At the DFT-r2SCAN level, ScRhGe (space group Pnma) shows a wavelength (dip in reflectance) of 630 nm and a reflectance (dip in reflectance) of 45 %. At the DFT-r2SCAN level, PdInTe (space group F-43m) shows a wavelength (dip in reflectance) of 400 nm and a reflectance (dip in reflectance) of 44 %. According to DFT-r2SCAN, BaMgAu2Al (space group I-4m2) has a wavelength (dip in reflectance) of 460 nm and a reflectance (dip in reflectance) of 58 %. At the DFT-r2SCAN level, Ni3Au2Zn4 (space group C2/m) shows a wavelength (dip in reflectance) of 460 nm and a reflectance (dip in reflectance) of 47 %. At the DFT-r2SCAN level, NiGaGe (space group R-3m) shows a wavelength (dip in reflectance) of 620 nm and a reflectance (dip in reflectance) of 41 %. At the DFT-r2SCAN level, Sc3Cu2Au (space group P4/mmm) shows a wavelength (dip in reflectance) of 480 nm and a reflectance (dip in reflectance) of 26 %. At the DFT-r2SCAN level, Nb2Pd8In (space group C2/m) shows a wavelength (dip in reflectance) of 480 nm and a reflectance (dip in reflectance) of 55 %. According to DFT-r2SCAN, SrPdAuSi2 (space group I-4m2) has a wavelength (dip in reflectance) of 440 nm and a reflectance (dip in reflectance) of 35 %. At the DFT-r2SCAN level, SrLaIn4 (space group F-43m) shows a wavelength (dip in reflectance) of 580 nm and a reflectance (dip in reflectance) of 52 %. At the DFT-r2SCAN level, Sc3FeZn2 (space group P4/mmm) shows a wavelength (dip in reflectance) of 650 nm and a reflectance (dip in reflectance) of 41 %. According to DFT-r2SCAN, HoSe2 (space group P4/nmm) has a wavelength (dip in reflectance) of 470 nm and a reflectance (dip in reflectance) of 16 %. According to DFT-r2SCAN, Li4PdCd (space group Cmcm) has a wavelength (dip in reflectance) of 450 nm and a reflectance (dip in reflectance) of 58 %. At the DFT-r2SCAN level, CoNiZnGe (space group F-43m) shows a wavelength (dip in reflectance) of 720 nm and a reflectance (dip in reflectance) of 44 %. According to DFT-r2SCAN, MoCrIr6 (space group P4/mmm) has a wavelength (dip in reflectance) of 740 nm and a reflectance (dip in reflectance) of 64 %. According to r²SCAN+rVV10, La4SnTe3 (space group I4/mmm) has a wavelength (dip in reflectance) of 390 nm and a reflectance (dip in reflectance) of 25 %. According to DFT-r2SCAN, Ag6In5Ga (space group Immm) has a wavelength (dip in reflectance) of 550 nm and a reflectance (dip in reflectance) of 71 %. At the DFT-r2SCAN level, BaSrAgAu (space group Amm2) shows a wavelength (dip in reflectance) of 480 nm and a reflectance (dip in reflectance) of 45 %. According to DFT-r2SCAN, SrCaSbF2 (space group I4mm) has a wavelength (dip in reflectance) of 440 nm and a reflectance (dip in reflectance) of 6 %. According to DFT-r2SCAN, LuAg6O8Cl (space group Fm-3m) has a wavelength (dip in reflectance) of 580 nm and a reflectance (dip in reflectance) of 20 %. According to DFT-r2SCAN, MnNiAl2 (space group P4/mmm) has a wavelength (dip in reflectance) of 630 nm and a reflectance (dip in reflectance) of 41 %. At the DFT-r2SCAN level, AcIrSbO (space group P4/nmm) shows a wavelength (dip in reflectance) of 460 nm and a reflectance (dip in reflectance) of 26 %. According to DFT-r2SCAN, LaYGa3 (space group Cmcm) has a wavelength (dip in reflectance) of 560 nm and a reflectance (dip in reflectance) of 42 %. At the DFT-r2SCAN level, Tb4IrIn (space group F-43m) shows a wavelength (dip in reflectance) of 630 nm and a reflectance (dip in reflectance) of 45 %. At the DFT-r2SCAN level, Mo3RuBe8 (space group P3m1) shows a wavelength (dip in reflectance) of 570 nm and a reflectance (dip in reflectance) of 55 %.